Simulation summary

baddeleyite (ZrO2), complex of Cl incorporated on the O sublattice and Nb incorporated on the Zr sublattice, charge -1, spin 1/2, on the O site with 3 Zr at a mean 2.09 Å, about C1 symmetry, nucleus: Nb with 6 O at 2.12 to 2.34 Å and 1 Cl at 2.39 Å, part of the defect and with the most spin / PBEsol on HSE06 geometries (remark: transition-metal guests' couplings missed their lab check; the orbital term is left out, and may be large) / anisotropic hyperfine constant b of ⁹³Nb (A∥ = a + 2b) -70.5 MHz
baddeleyite-type HfO2, complex of Nb incorporated on the Hf sublattice and a F interstitial, charge -2, spin 1, about C1 symmetry, nucleus: Nb with 7 O at 2.07 to 2.33 Å, part of the defect and with the most spin / PBEsol on HSE06 geometries (remark: transition-metal guests' couplings missed their lab check; the orbital term is left out, and may be large) / anisotropic hyperfine constant b of ⁹³Nb (A∥ = a + 2b) 17.1 MHz